Simulation summary

1. As4Se3 (space group R-3m, No. 166): rev-vdW-DF2 volume 22.8 Å³/atom